Calculated properties

formula	space group	functional	bulk modulus B0 [GPa]
UIrGe₂	Immm, orthorhombic	r2SCAN	134
Ba₂Pb(AsO₄)₂	R3̄m, rhombohedral	r2SCAN	82